Calculated properties

Ba7MnTa16O48 [P-31m, No. 162] / r²SCANh / density 7.12 g cm⁻³ / decomposition energy ΔEd (compound minus competing phases) 45 meV atom⁻¹
Cd(C4H4N2)(SCN)2 [C2/m, No. 12] / r²SCAN+D4 / density 2.19 g cm⁻³ / decomposition energy ΔEd (compound minus competing phases) 263 meV atom⁻¹
Ir2Hg2B [Cmcm, No. 63] / r²SCAN / density 17.40 g cm⁻³ / decomposition energy ΔEd (compound minus competing phases) 209 meV atom⁻¹ / cohesive energy per atom 4.19 eV atom⁻¹ / Fermi-level density of states 0.30 per eV per atom
Ga2Si2O7 [C2/c, No. 15] / r²SCAN+rVV10 / density 4.26 g cm⁻³ / decomposition energy ΔEd (compound minus competing phases) 23 meV atom⁻¹ / cohesive energy per atom 5.86 eV atom⁻¹